Simulation summary

MoKCs₂Br₆ (Fm3̄m, no. 225) was studied in OFR2, where its atomic volume equals 35 Å3/atom.

Within DFT-PBEsol, Al3GaP2N2 (I4/mmm) (remark: doubtful: the cell and its end members may not have kept one structure) is found to have a ΔH_mix relative to Ga₂PN (P4/mmm) and Al₂PN (P4/mmm) of -10.97 meV atom⁻¹.

Within r²SCAN+D3(BJ), CdPbBr₂I₂ (C2/m, no. 12) (shear strain of +3.38% between the [010] and [001] directions) is found to have a lowest zone-center optical phonon frequency (negative if imaginary) of 32.56 cm⁻¹.

Within SevenNet-0 (machine-learned potential), Rb4MgP2 (R-3m) is found to have a lowest zone-center optical phonon frequency (negative if imaginary) of 38.25 cm⁻¹.

ZrCu2Ga (Fm-3m) was studied in rev-vdW-DF2, where its atomic volume equals 15 Å3/atom.

Within HSE06+D3, CaClI (C2/m, no. 12) is found to have a cell length a of 14.35 angstrom, a b lattice parameter of 4.336 angstrom, a cell length c of 7.422 angstrom, a theoretical density of 3.124 g cm⁻³, an average nearest-neighbor distance of 2.877 angstrom and a β (conventional cell) of 111.2 deg.

HfBaSe₃ (P1̄, no. 2) was studied in hybrid DFT (HSE06), where its calculated band gap equals 0.9 eV.

Within r²SCAN0, CsBe4P3 (P4/mmm) is found to have a calculated lowest direct band-gap energy E_dir of 2.380 eV.

Within DFT (r2SCAN), Ga5P4Sb (Imm2) (-0.5% biaxial strain in the (100) plane) (remark: without LO-TO splitting) is found to have a highest Γ-point phonon frequency of 385 cm⁻¹.

Ba₂Te₂SeS (P1, no. 1) ((001) in-plane biaxial strain of +1.2%) was studied in DSH+SOC, where its calculated band gap equals 1.6 eV.

Within PET-OMat-S (machine-learned potential), AlGa₂As₃ (P31m, no. 157) is found to have a G_VRH of 38.84 GPa, an aggregate Young's modulus Y (VRH) of 96.30 GPa, a C11 of 117.8 GPa, a C12 of 40.96 GPa, a C13 of 25.25 GPa and a C33 of 136.1 GPa.

Within HSE03, CaBaCO₃F₂ (P6₃/mmc, no. 194) is found to have a calculated lowest direct band-gap energy E_dir of 6.619 eV.

Zr₃B₄ (Immm, no. 71) was studied in r²SCAN+rVV10, where its atomic volume equals 12 Å3/atom.

In₃Rh₂ (P3̄m1, no. 164) was studied in DFT (r2SCAN), where its ρλ figure of merit for c-axis transport equals 12.37 10⁻¹⁶ Ω m².

Within PET-OMat-S (machine-learned potential), BiIn₂P (P4̄m2, no. 115) is found to have a ΔH_mix relative to InP (F4̄3m) and InBi (F4̄3m) of 67.13 meV atom⁻¹.

Within DFT-PBEsol, Cu₃AsSe₄ (I4̄2m, no. 121) (+1.6% strain applied along the [001] axis) is found to have an atomic volume of 21 Å3/atom.